Simulation summary

crystal & system & functional & remark & result \\
\hline
unfunctionalized RuAl(110) & ordered monolayer of the phosphonic acid C11H26NO3P (R-PO(OH)2 → RPO3H* + ½ H2, R = 11-aminoundecyl), 3.19 × 10¹⁴ molecules/cm², 2 per cell & optB88-vdW on rev-vdW-DF2 geometries & this kind of calculation missed its lab check; r2SCAN+rVV10's magnetism here may be an artefact; such changes were mostly too negative; noisy by about 0.05 eV & work function change upon coating -1.72 eV \\
hydroxylated monoclinic ZrO2(-111), with 4.5 bridging OH per nm² & reaction O-H* + ZnEt2 → O-ZnEt* + C2H6 (first ligand exchange), 1.33 nm² cell & RPBE//r²SCAN+rVV10 & not checked against measurements & energy of reaction ΔEr (reactants and products both separated) -0.57 eV; net energy change from isolated reactants to isolated products at the most favorable site examined -0.67 eV; net energy change for adsorption plus surface reaction, starting from separated reactants and excluding product desorption -0.41 eV; gaseous product desorption energy -0.17 eV \\
CH₃CH₂I* → CH₂CH₂I* + H* on Ir(111) precovered with 11.6 F/nm² & slab area 1.03 × 10⁻¹⁴ cm² per cell & harmonic transition-state theory on r²SCAN+rVV10//rev-vdW-DF2 & the same calculation in rev-vdW-DF2 missed its lab check on clean surfaces' barriers; any barrier to entering the layer is left out & log10 of the reactive sticking coefficient at 300 °C, neglecting site blocking by the layer 0.0 \\
Ru-site Zn in amorphous Ru₈₀P₂₀ & arithmetic mean over sites & RPBE on r²SCAN geometries & not checked against measurements; a learned potential made the glass; sites were chosen for an easy hop of the host's atom & defect-pair binding energy with a neighbouring V_Ru (positive: attractive, negative: repulsive) 0.22 eV; energy barrier for hopping into an adjacent Ru vacancy 0.35 eV \\
single Co adatom at a square-microfacet (A-type) step on the Au(111) surface & - & transition-state theory on PBEsol with r²SCAN+rVV10's prefactor & the same calculation in r2SCAN+rVV10 missed its lab check on barriers & rate constant k(25 °C) per path for hops along the step's lower edge 4.2 s⁻¹; rate constant k(100 °C) per path for hops along the step's lower edge 1100 s⁻¹; rate constant k(250 °C) per path for hops along the step's lower edge 630000 s⁻¹; rate constant k(400 °C) per path for hops along the step's lower edge 2.1e+07 s⁻¹ \\
monolayer PbGeSe₂ in the SnS structure, Ge and Se on top, Pb and Se at the bottom & without the polar distortion, at its own equilibrium lattice & DFT (LDA) & not checked against measurements & energy measured from that of the polar phase 59.49 meV per 4-atom cell \\
gas-phase ion-pair formation e⁻ + YCl2(OtBu) → YCl2⁻ + OtBu⁺ (rearranged) + e⁻ & - & ωB97M-V//ωB97X-D3(BJ) & not checked against measurements & 0 K thermochemical limit for the reaction 9.43 eV \\
wurtzite GaN with Sr on 8.33% of the cation sites and Hf on 8.33% of the cation sites & stress-free, one quasi-random Ga40Sr4Hf4N48 cell, lowest unconstrained path found for polarization reversal in 48 formula units & HSE06 on r²SCAN+rVV10 geometries & - & calculated band gap Eg (at the transition state) 2.2 eV \\
gaseous PbO & name: lead monoxide & G0W0@ωB97X-D3(BJ)//ωB97X-D3(BJ) & - & IE of occupied level 1, numbered from the top with degenerate levels merged 9.5 eV \\
La-substituted polar orthorhombic HfO₂ with La on 6.25% of cation sites and 1.56% of the O sites vacant to compensate it & (001) epitaxial film, biaxial strain of -1%, alloy modelled by one Hf₃₀La₂O₆₃ SQS, spatially uniform switching where the spacer layers turn polar and the polar layers turn into spacers & HSE06 on r²SCAN+rVV10 geometries & - & calculated band gap Eg (at the transition state) 5.3 eV \\
OH-terminated α-cristobalite SiO₂(101) with 4.9 single Si-OH groups per nm² & band of the Si-O stretch of OH bonded to Si (mixed with the motion of the slab's own bonds; the higher in wavenumber of 2 such; 2 modes per cell) at the reacting site after the step O-Hf(C5H5)(OH)2* + H2O → O-Hf(OH)3* + CpH (earlier: HfCp(NMe2)3 binds at O-H and loses NMe2 as HNMe2, then H2O replaces the grafted group's NMe2 with OH, releasing HNMe2 (twice)), computational cell 1.6 nm² in area & r²SCAN+rVV10 & the product may have lower forms & avg. bond length (stretching bonds) 1.619 angstrom; Cartesian force constant of the bonded pair projected onto the bond axis 27.6 eV/Å²; weight of the assigned motion in the band 71 % \\
amorphous InGaZnO₄ slab bearing 6.9 OH per square nanometer of surface & band of the antisymmetric W-F stretch of F bonded to W (the higher in wavenumber of 2 such; one mode per cell) at the reacting site before the step O-WF5* + H2O → O-WF4(OH)* + HF (earlier: WF6 binds at O-H and loses F as HF), computational cell 1.2 nm² in area & rev-vdW-DF2 & one small patch, and a learned potential made the glass & avg. bond length (stretching bonds) 1.918 angstrom \\